Formula & Case & Theory & Remark & Core-level Si 2p3/2 binding energy (from the vacuum level of the adsorbate-free surface, calibrated to one measured line) [eV] & Core-level Si 2p3/2 binding-energy shift (relative to the substrate's own line) [eV] \\
\hline
Si(100)-(2×1), with one H on each dimer atom & surface Si atom (bonded to H and 2 Si, and to Cl of the adsorbate; level with the adsorbate-free surface's top heavy atom) beside reacted GaCl3 (inserted into a surface Si-Si bond), coverage 0.85 per nm² & PBEsol ΔSCF on r²SCAN+rVV10 geometries & its lab check passed, but had no case like this; other products may be lower & 105.17 & 1.18 \\